Calculated properties

[r2SCAN meta-GGA] silicon substituted for tungsten at the (103)[010] symmetrical tilt grain boundary in C11b-structured WSi2, substituting for W 2.0 Å from the boundary plane, one antisite atom per 1.00 nm² (remark: not checked against measurements): segregation energy relative to a substitutional site in bulk WSi2 (negative = favorable segregation) = -1.36 eV